- H-passivated Si(100)-2×1 with each dimer atom bonded to one H, reaction Si-H* + MoOCl4 → Si-Cl* + MoHOCl3, cell footprint 1.18 nm², gas pressure set to 10 Pa: transition-state theory on rev-vdW-DF2//r2SCAN+rVV10 (remark: this method missed its lab check on sticking probabilities; an electron probably moves on adsorption) Arrhenius activation energy of the reaction from the adsorbed state (250 °C) 0.79 eV, log10 of the rate constant of the reaction from the adsorbed state in s⁻¹ (250 °C) 4.6
- O-precovered Ru(0001) (θ = 0.25 ML, hcp hollows, 2×2 structure), reaction HfCl4 → HfCl3* + Cl* at a full inhibitor layer of butanethiol (bound by BuSH → C4H9S* + ½ H2; 5.7 per nm²), less one molecule per cell,, cell footprint 1.76 nm², gas pressure set to 10 Pa: transition-state theory on optB88-vdW//r2SCAN+rVV10 (remark: not checked against measurements; from a constrained structure, not a true saddle; the inhibitors move aside, over an unknown barrier; the product can fall back, so it assumes a further step that takes 1 s; the reference layer relaxed to a lower form; the top may be a constrained point on the way into the layer; with estimated vibrations) log10 of the net rate per site in s⁻¹, ignoring competing reactions (150 °C) -9.2, log10 of the net rate per site in s⁻¹, ignoring competing reactions (250 °C) -10.0, log10 of the net rate per site in s⁻¹, ignoring competing reactions (350 °C) -10.5
- amorphous HfO2 surface with an OH density of 6.7 nm⁻², trichloro(cyclopentadienyl)hafnium adsorbed on a full inhibitor layer of acetylacetone (enol) (bound by Hacac + OH* → C5H7O2* + H2O; 3.3 per nm²), less one molecule per cell,, cell footprint 1.19 nm², gas pressure set to 10 Pa: transition-state theory on HSE06-D3(BJ)//r2SCAN+rVV10 (remark: not checked against measurements; one patch of a glass that a learned potential made; with estimated vibrations) log10 of the equilibrium fractional coverage by the intact molecule, ignoring reactions (250 °C) -8.5
- clean ruthenium (0001) versus OH-terminated amorphous Al2O3 (7.2 OH/nm²), initial uptake of bis(2,4-dimethylpentadienyl)ruthenium with no inhibitor, precursor partial pressure 10 Pa: transition-state theory on r2SCAN+rVV10 (no better than guessing on published processes) (remark: this method missed its lab check on sticking probabilities; first steps on ideal surfaces, not a film's selectivity; one patch of a glass that a learned potential made; the slab has a lower form; this approach missed its lab check on selectivity; uptake on Al2O3 may be too low; uptake on Ru(0001) may be too high) log10 of the uptake rate on Ru(0001) over that on Al2O3 (150 °C) 8.5, log10 of the uptake rate on Ru(0001) over that on Al2O3 (250 °C) 8.0, log10 of the uptake rate on Ru(0001) over that on Al2O3 (350 °C) 7.7
- hydroxylated monoclinic ZrO2 (-111) surface with a bridging OH density of 4.5 nm⁻², bis(acetylacetonato)dicarbonylruthenium adsorbed, 1.33 nm² supercell: transition-state theory on optB88-vdW//r2SCAN+rVV10 (remark: not checked against measurements; crowded by its periodic images; includes a rearrangement of the surface; the adsorbed molecule has a nearly broken bond) Arrhenius activation energy of molecular desorption (250 °C) 2.01 eV, log10 of the rate constant of molecular desorption in s⁻¹ (150 °C) -2.6, log10 of the rate constant of molecular desorption in s⁻¹ (250 °C) 2.0, log10 of the rate constant of molecular desorption in s⁻¹ (350 °C) 5.1, log10 of the rate constant of molecular desorption in s⁻¹ (450 °C) 7.4
- Mo(110) + (2×1)-O(3-fold hollow) at θ = 1/2, reaction Ru(EtCp)2 → C14H17Ru* + H* (by C-H scission, on the surface's metal atoms; Ru(EtCp)2 = bis(ethylcyclopentadienyl)ruthenium) at a full inhibitor layer of (dimethylamino)trimethylsilane (bound by SiMe3(NMe2) → SiC3H9* + C2H6N*; 1.1 per nm²), less one molecule per cell,, 1.82 nm² supercell: r2SCAN+rVV10 (remark: not checked against measurements) transition-state energy (relative to the separated reactants) -0.31 eV, activation barrier (from the adsorbed state) 0.81 eV, shift of the transition-state energy by the inhibitor (inhibited less uninhibited surface, each at its best site) 0.12 eV, reaction energy (from the separated reactants to the adsorbed products) -1.15 eV
- bare cubic TaN(100), distorted, reaction hexyne → C6H9* + H* (by C-H scission, on the surface's metal atoms; hexyne = 3-hexyne), 1.54 nm² cell, gas at 10 Pa: transition-state theory on r2SCAN+rVV10 (remark: this method missed its lab check on sticking probabilities; a structure isn't fully relaxed; assumes that the H is carried off; the ideal slab's distortion is peculiar to this cell) log10 of the net rate per site in s⁻¹, ignoring competing reactions (150 °C) 0.3, log10 of the net rate per site in s⁻¹, ignoring competing reactions (250 °C) 2.5, log10 of the net rate per site in s⁻¹, ignoring competing reactions (350 °C) 3.9, log10 of the net rate per site in s⁻¹, ignoring competing reactions (450 °C) 4.3
- amorphous Ta2O5 with 4.7 OH nm⁻² after the reaction O-H* + MoO2Br2 → O-MoO2Br* + HBr, reaction MoO2Br* + H2 → MoHO2* + HBr, cell footprint 1.27 nm², gas pressure set to 10 Pa: transition-state theory on optB88-vdW//r2SCAN+rVV10 (remark: not checked against measurements; one patch of a glass that a learned potential made; the adsorbed and transition states count from slightly different forms of the surface; the precursor's own reaction is doubtful; the slab has a lower form) Arrhenius activation energy of the reaction from the adsorbed state (250 °C) 1.53 eV, log10 of the rate constant of the reaction from the adsorbed state in s⁻¹ (250 °C) -4.9